hybrid DFT (HSE06) gives Cs2NaCrH6 in P-3m1 a calculated smallest direct band-gap energy Eg,dir of 4.82 eV. hybrid DFT (HSE06) gives Ba3TiO5 in #140 a calculated smallest direct band-gap energy Eg,dir of 4.17 eV and a calculated band-gap energy (incl. SOC) of 4.14 eV. hybrid DFT (HSE06) gives Na3Ac2NpTe6 in #12 a calculated smallest direct band-gap energy Eg,dir of 2.16 eV. hybrid DFT (HSE06) predicts that Ni4Mo4O17(O2) in P1 has a calculated smallest direct band-gap energy Eg,dir of 2.19 eV. hybrid DFT (HSE06) predicts that AgAlSnTe4 in #82 has a calculated smallest direct band-gap energy Eg,dir of 1.61 eV, a calculated band-gap energy (incl. SOC) of 0.93 eV and a calculated direct band gap with SOC of 1.33 eV. r2SCAN+rVV10 predicts that RbSeS2 in P1 has a calculated smallest direct band-gap energy Eg,dir of 1.46 eV. hybrid DFT (HSE06) predicts that AsHS2 in #33 has a calculated smallest direct band-gap energy Eg,dir of 3.55 eV and a calculated band-gap energy (incl. SOC) of 3.37 eV. hybrid DFT (HSE06) gives aluminate sodalite Ca4Al6WO16 in #217 a calculated smallest direct band-gap energy Eg,dir of 5.54 eV, a calculated band-gap energy (incl. SOC) of 5.54 eV and a calculated direct band gap with SOC of 5.54 eV. hybrid DFT (HSE06) gives Cs4Au3As in #25 a calculated smallest direct band-gap energy Eg,dir of 0.32 eV, a calculated band-gap energy (incl. SOC) of 0.18 eV and a calculated direct band gap with SOC of 0.39 eV. r2SCAN+rVV10 gives C32H30CoN2O10 in #2 a calculated smallest direct band-gap energy Eg,dir of 1.81 eV. hybrid DFT (HSE06) predicts that MgNi2O4 in #141 has a calculated smallest direct band-gap energy Eg,dir of 2.20 eV. hybrid DFT (HSE06) gives SrCuTaS4 in #11 a calculated smallest direct band-gap energy Eg,dir of 2.99 eV, a calculated band-gap energy (incl. SOC) of 2.92 eV and a calculated direct band gap with SOC of 2.98 eV.